An H atom (neighbours Zn at 1.67 Å (which has 4 O), In at 1.82 Å (5 O); nearest O at 2.44 and 2.55 Å) at interstitial H (charge -1; as H on metal; nearest metals Zn at 1.7 Å, In at 1.8 Å, Ga at 2.8 Å, Ga at 2.9 Å and Ga at 3.4 Å) in amorphous In-Ga-Zn oxide (In:Ga:Zn = 1:4:1) was studied in LAK on r²SCAN geometries (remark: such values missed their lab check, which had only other elements; a learned potential made the glass; usually not the lowest form at this charge), where its C_Q(²H) equals 0.080 MHz and its EFG asymmetry parameter η equals 0.17. An H atom (neighbours Ga at 1.63 Å (which has 4 O), Ga at 1.78 Å (4 O); nearest O at 2.32 and 2.35 Å) at interstitial H (charge -1; as H on metal; nearest metals Ga at 1.6 Å, Ga at 1.8 Å, Ga at 2.9 Å, Ga at 3.1 Å and In at 3.2 Å) in indium gallium oxide (amorphous, 1 In per 2 Ga) was studied in HSE06 on r²SCAN geometries (remark: such values missed their lab check, which had only other elements; a learned potential made the glass; usually not the lowest form at this charge; includes a lasting rearrangement of the glass), where its C_Q(²H) equals 0.094 MHz and its EFG asymmetry parameter η equals 0.08. An H atom (neighbours In at 1.78 Å (which has 4 O); nearest O at 2.49 and 2.50 Å) at interstitial H (charge -1; as H on metal; nearest metals In at 1.8 Å, Zn at 2.5 Å, Ga at 2.9 Å, In at 3.1 Å and Ga at 3.1 Å) in amorphous InGaZnO4 (cooled at 3 K/ps) was studied in r²SCAN (remark: such values missed their lab check, which had only other elements; a learned potential made the glass; usually not the lowest form at this charge; includes a lasting rearrangement of the glass), where its C_Q(²H) equals 0.053 MHz and its EFG asymmetry parameter η equals 0.08. An H atom (neighbours Ga at 1.70 Å (which has 4 O), In at 1.86 Å (5 O); nearest O at 2.41 and 2.48 Å; H at 1.90 Å) at an O vacancy holding two H (charge 0; as two H on metals; the missing O was bonded to 2 In, 1 Ga and 1 Zn; nearest metals Zn at 2.1 Å, In at 2.2 Å, Ga at 2.3 Å, In at 2.4 Å and In at 3.3 Å) in amorphous oxide with a metal composition of In:Ga:Zn = 1:2:1 was studied in HSE06 on r²SCAN geometries (remark: such values missed their lab check, which had only other elements; a learned potential made the glass), where its C_Q(²H) equals 0.061 MHz and its EFG asymmetry parameter η equals 0.51. Within HSE06 on r²SCAN geometries, an H atom (neighbours In at 1.96 Å (which has 6 O), In at 2.00 Å (5 O); nearest O at 2.65 and 2.67 Å) at interstitial H (charge -1; as H on metal; nearest metals In at 2.0 Å, In at 2.0 Å, Ga at 3.0 Å, Ga at 3.2 Å and In at 3.5 Å) in indium gallium oxide (amorphous, 2 In per 1 Ga) (remark: such values missed their lab check, which had only other elements; a learned potential made the glass; usually not the lowest form at this charge; includes a lasting rearrangement of the glass) is found to have a C_Q(²H) of 0.036 MHz and an EFG asymmetry parameter η of 0.55.